Calculated properties

compound & symmetry & case & theory & remark & result \\
\hline
monoclinic HfO$_{2}$ & P2$_{1}$/c & Te-on-O substitution (TeO), charge +1, spin 1/2, on the O site with 3 Hf at a mean 2.08 Å, about C1 symmetry, nucleus: O with 4 Hf at 2.08 to 2.33 Å, 2.84 Å from the atom with the most spin & PBEsol on HSE06 geometries & this charge is never the stable one & isotropic ¹⁷O hyperfine constant A$_{iso}$ -7.86 MHz; ¹⁷O anisotropic HFCC A$_{aniso}$ (A∥ = A$_{iso}$ + 2A_aniso) -2.04 MHz; quadrupolar coupling constant χ of oxygen-17 -1.19 MHz; spin-up minus spin-down electron count in the atom's Voronoi cell 0.016 electrons \\
amorphous SiO$_{2}$ bearing 4.1 silicon-bound CH$_{3}$ groups per square nanometer & - & N atom (in NO; bonded to O, and to C of the surface) of reacted NO (turned into CH3NO (with CH3 from the slab, on Si)), surface coverage 0.69 nm⁻² & PBEsol ΔSCF on r2SCAN+rVV10 geometries & its lab check passed, but had no case like this; one small patch, and a learned potential made the glass; other products may be lower; less sure, as electrons probably drifted into a level that the hole pulls down; about the mean of a spin-split line & N 1s core-level binding energy (CLBE, from the surface's pre-adsorption vacuum level, aligned to one measured peak) 405.70 eV \\